Simulation summary

Within HSE, the C$_{\mathrm{i}}$ defect in monoclinic ZrO$_2$ (total magnetization (μB): 0 for q = +2, 1 for q = +1) (remark: one charge is never the lowest (negative U); the host also self-traps holes; such barriers missed their lab check, and real ones can be far lower) is found to have a hole capture barrier E$_b$ (classical, CCD, initial charge state q = +1) of 0.69 eV and a hole capture barrier from Marcus theory (initial charge state +1) of 0.90 eV.
a Si dangling bond back-bonded to three Si atoms near the HfO$_2$/Si(001) interface (0.6 Å into the Si from interface 1, the upper (001) face of Si against HfO2, total charge 0, reaction: Si-H + NH3 → Si-NH2 + H2) was studied in HSE06 + transition-state theory with a kT/h prefactor (remark: one path at one site in one model; the bonds that change differ from those named; not checked against measurements), where its lg(k$_f$/s⁻¹), ZPE-corrected, at 125 °C equals 9.9, its lg(k$_f$/s⁻¹), ZPE-corrected, at 400 °C equals 11.3, its log10 of the ZPE-corrected reverse rate constant in s⁻¹ at 125 °C equals 5.8 and its log10 of the ZPE-corrected reverse rate constant in s⁻¹ at 400 °C equals 8.9.
the aqueous conversion of [Zr(C2H5O2)(OH)(H2O)5]²⁺ (distorted capped octahedral, singlet, ligand bound by 1 alcohol O, protonated at alcohol O) to [Zr(C2H6O2)(OH)2(H2O)4]²⁺ (pentagonal bipyramidal, singlet, ligand bound by 1 alcohol OH, protonated at alcohol O and coordinated alcohol O) (balanced by liquid water; ligand, in any protonation state: ethylene glycol) was studied in ωB97M-V/SMD//B3LYP-D4 with no outer waters (remark: not checked against measurements), where its standard Gibbs energy change (ΔG°, 25 °C) equals 11.1 kJ mol⁻¹.
The (In$_{\mathrm{Sn}}$–N$_{\mathrm{O}}$) defect complex in tetragonal rutile SnO$_2$ (charge +3, spin 1/2, about C1 symmetry, nucleus: Sn with 6 O at 2.02 to 2.35 Å, 3.38 Å from the atom with the most spin) was studied in PBEsol on HSE06 geometries (remark: the isotropic part lacks core polarization), where its Fermi contact term of the ¹¹⁹Sn hyperfine interaction equals -92.9 MHz and its A$_{dip}$(¹¹⁹Sn) (A∥ = A$_{iso}$ + 2A_dip) equals -3.50 MHz.